Calculated properties

At the r2SCAN level, Sm2Tc2O7 (Fd-3m) (T/K = 300) shows a κ_L of 4.0 W m-1 K-1, a monoisotopic lattice thermal conductivity of 4.0 W m-1 K-1, a lattice thermal conductivity κ_L for 100 nm grains of 2.6 W m-1 K-1, a lattice thermal diffusivity (D_lat) of 1.6 mm²/s, an isochoric volumetric heat capacity of 2.57 MJ/(m³ K) and a heat-capacity-weighted anharmonic phonon linewidth as a percentage of frequency of 3.4.

According to PBEsol with spin–orbit coupling, Ca2IrSi (R3m) has a ħω_p of 3.9 eV, a Fermi-surface rms of the electron group velocity of 0.44 ×10⁶ m/s, an ω_log of 10 meV, a coupling-weighted RMS phonon energy of 17 meV, a λ⟨ω²⟩ of 180 meV² and a λ-weighted median phonon energy of 7.8 meV.

According to r2SCAN, NbPt2 (Immm) (T/K = 600) (remark: metallic, and in good metals electrons carry most of the heat; by r2SCAN, their part is 59 W/(m K) at 300 K; the lattice part leaves out scattering by electrons, so may be too high) has a κ_L of 4.2 W m-1 K-1, a monoisotopic lattice thermal conductivity of 4.2 W m-1 K-1, a lattice thermal conductivity κ_L for 100 nm grains of 3.5 W m-1 K-1, a lattice thermal diffusivity (D_lat) of 1.6 mm²/s, an isochoric volumetric heat capacity of 2.59 MJ/(m³ K) and a heat-capacity-weighted anharmonic phonon linewidth as a percentage of frequency of 1.9.

At the r2SCAN level, CaIrTeO6 (P-31c) shows a maximum phonon frequency of 695 cm⁻¹, an average phonon frequency of 379 cm⁻¹, a Debye characteristic temperature from the first moment of the phonon spectrum of 727 K, a largest phonon band gap of 100 cm⁻¹, an energy of zero-point lattice vibrations of 70.5 meV/atom and a constant-volume specific heat (Cv, 298 K) of 0.365 kJ/(kg K).